Computed values

With harmonic transition-state theory on rev-vdW-DF2, we obtain for the bond-breaking step MoCl$_{4}$* → MoCl$_{3}$* + Cl* on boron-precovered molybdenum (110), 23.2 B nm⁻² (surface cell area 1.12 nm²) (remark: this method missed its lab check on clean surfaces' barriers; an adsorbed state may be short-lived; the barrier may be too low, as DFT didn't follow the whole path; may be too fast, as any rise to the separated fragments isn't counted) a log10 k$_{fwd}$ (s⁻¹) at 200 °C of 4.7, a log10 k$_{fwd}$ (s⁻¹) at 300 °C of 6.2 and a log10 k$_{fwd}$ (s⁻¹) at 400 °C of 7.3.

With harmonic transition-state theory on optB88-vdW//rev-vdW-DF2, we obtain for Ti(NH$_{2}$)Br(a) → Ti(NH)Br(a) + H(a) on TiN(100)-N/Ti (remark: the same calculation in rev-vdW-DF2 missed its lab check on barriers; the barrier may be too low, as DFT didn't follow the whole path) a log10 k$_{fwd}$ (s⁻¹) at 200 °C of 5.4, a log10 k$_{fwd}$ (s⁻¹) at 300 °C of 6.7, a log10 k$_{fwd}$ (s⁻¹) at 400 °C of 7.6 and a 300 °C reverse rate constant per site at unit coverages, log10(k/s⁻¹) of 10.2.

Calculations on the reaction Rh(cyclo[CH2CH2CHCHCH2CHCHCH])(Cp)* → Rh(Cp)* + cyclo[CH2CH2CHCHCH2CHCHCH]* on Rh(211) with harmonic transition-state theory on optB88-vdW//rev-vdW-DF2 (remark: the same calculation in rev-vdW-DF2 missed its lab check on barriers; the barrier may be far too high, as the path may not begin at the reactant's lowest pose) yield a log10 k$_{fwd}$ (s⁻¹) at 200 °C of 5.2, a log10 k$_{fwd}$ (s⁻¹) at 300 °C of 6.7, a log10 k$_{fwd}$ (s⁻¹) at 400 °C of 7.8 and a 300 °C reverse rate constant per site at unit coverages, log10(k/s⁻¹) of -0.1.

With harmonic transition-state theory on RPBE//rev-vdW-DF2, we obtain for cyclo[C(CH$_{2}$CH$_{3}$)CCHCHCH]* + O* → cyclo[C(CHCH$_{3}$)CCHCHCH]* + OH* on Ru(10-15) a log10 of the forward rate constant in s⁻¹ at 200 °C, per site at unit coverages of -0.2, a log10 of the forward rate constant in s⁻¹ at 300 °C, per site at unit coverages of 2.1, a log10 of the forward rate constant in s⁻¹ at 400 °C, per site at unit coverages of 3.8 and a 300 °C reverse rate constant per site at unit coverages, log10(k/s⁻¹) of 2.9.